Computed values

r2SCAN on HSE06 geometries run on rock-salt MgO, pair made of N incorporated on the O sublattice and a vacancy on the Mg sublattice, charge -1, spin 1, about C2v symmetry, nucleus: Mg with 5 O at 2.01 to 2.09 Å and 1 N at 2.24 Å, 2.24 Å from the atom with the most spin (remark: the isotropic part lacks core polarization) finished: isotropic HFCC of magnesium-25 = -0.46 MHz, b(²⁵Mg) = (A∥ − a)/2 = -0.91 MHz